Calculated properties

Q: What does transition-state theory on ωB97M-V//r²SCAN+rVV10 give for bis(tert-butylimido)bis(dimethylamido)molybdenum adsorbed on a full inhibitor layer of (dimethylamino)trimethylsilane (bound by SiMe3(NMe2) + H* → SiC3H9* + C2H7N; 2.8 per nm²), less one molecule per cell, on a-SiO$_{2}$ with a surface OH coverage of 4.1 per nm² (A = 1.45 nm² per cell) (remark: not checked against measurements; one patch of a glass that a learned potential made; the slab has a lower form; with estimated vibrations)?
A: The 150 °C rate constant for desorption as the intact molecule, as log10(k/s⁻¹) is 10.8 and the 250 °C rate constant for desorption as the intact molecule, as log10(k/s⁻¹) is 12.5.

Q: What does transition-state theory on ωB97M-V//r²SCAN+rVV10 give for H2 adsorbed on amorphous Si3N4 with 4.3 NH2 and 4.3 NH per nm², carrying the product of Ru(dmbd)(CO)3 → Ru(dmbd)(CO)2* + CO (A = 1.16 nm² per cell) (remark: not checked against measurements; one patch of a glass that a learned potential made; the slab has a lower form)?
A: The 350 °C rate constant for desorption as the intact molecule, as log10(k/s⁻¹) is 13.0 and the 450 °C rate constant for desorption as the intact molecule, as log10(k/s⁻¹) is 13.0.

Task: estimate the transition-state theory on optB88-vdW//r²SCAN+rVV10 result for AlCl3 adsorbed on a full inhibitor layer of butanethiol (bound by BuSH → C4H9S* + ½ H2; 6.1 per nm²) on bare copper(111) (A = 1.48 nm² per cell) (remark: not checked against measurements; with estimated vibrations).
Answer: 150 °C rate constant for desorption as the intact molecule, as log10(k/s⁻¹) 11.2, 250 °C rate constant for desorption as the intact molecule, as log10(k/s⁻¹) 12.1 and 350 °C rate constant for desorption as the intact molecule, as log10(k/s⁻¹) 12.7

Task: estimate the transition-state theory on optB88-vdW//r²SCAN+rVV10 result for tetrakis(dimethylamido)molybdenum adsorbed on a full inhibitor layer of acetic acid (bound by AcOH → C2H3O2* + ½ H2; 7.4 per nm²), less one molecule per cell, on bare tungsten(110) (A = 1.48 nm² per cell) (remark: not checked against measurements; with estimated vibrations).
Answer: 150 °C rate constant for desorption as the intact molecule, as log10(k/s⁻¹) 12.8

Q: What does transition-state theory on r²SCAN+rVV10 give for HfI4 adsorbed on a full inhibitor layer of acetylacetone (enol) (bound by Hacac + OH* → C5H7O2* + H2O; 3.3 per nm²) on a-HfO$_{2}$ with a surface OH coverage of 6.7 per nm² (A = 1.19 nm² per cell) (remark: not checked against measurements; one patch of a glass that a learned potential made; the adsorbed precursor has a lower state, perhaps behind a barrier; with estimated vibrations)?
A: The 150 °C rate constant for desorption as the intact molecule, as log10(k/s⁻¹) is 12.4.

Q: What does transition-state theory on optB88-vdW//r²SCAN+rVV10 give for (2,4-dimethylpentadienyl)(ethylcyclopentadienyl)ruthenium adsorbed on a full inhibitor layer of butylphosphonic acid (bound by BuPO3H2 → PC4H10O3* + ½ H2; 5.6 per nm²) on bare TiN(100) (1.78 nm² cell) (remark: not checked against measurements; its electronic state is in doubt; with estimated vibrations)?
A: The 150 °C rate constant for desorption as the intact molecule, as log10(k/s⁻¹) is 12.9.

Task: estimate the transition-state theory on optB88-vdW//r²SCAN+rVV10 result for butylphosphonic acid adsorbed on Si(100)-(2×1):H with one H per dimer atom (A = 1.18 nm² per cell) (remark: not checked against measurements).
Answer: 150 °C rate constant for desorption as the intact molecule, as log10(k/s⁻¹) 9.8, 250 °C rate constant for desorption as the intact molecule, as log10(k/s⁻¹) 11.5 and 350 °C rate constant for desorption as the intact molecule, as log10(k/s⁻¹) 12.6

Q: What does transition-state theory on r²SCAN+rVV10 give for methoxo(methyl)bis(methylcyclopentadienyl)hafnium adsorbed on a full inhibitor layer of ethanol (bound by EtOH → C2H5O* + ½ H2; 5.7 per nm²), less one molecule per cell, on bare ruthenium(0001) (A = 1.57 nm² per cell) (remark: not checked against measurements; with estimated vibrations)?
A: The 150 °C rate constant for desorption as the intact molecule, as log10(k/s⁻¹) is 11.7.